DFT results

compound; symmetry; theory; remark; energy relative to the NiAs-type phase [meV per atom]
SnTe; Pnma; MS2; doubtful: it includes the strain energy of another functional's geometry; -35.47
HfPo; F-43m; HISS+SOC; doubtful: it includes the strain energy of another functional's geometry; 864.6
wurtzite CdSe; -; LDA; doubtful: it includes the strain energy of another functional's geometry; -110.6